Calculated properties

VAg₂KS₄ (space group #121) | r2SCAN | magnetic moment: 0.00 μ_B/atom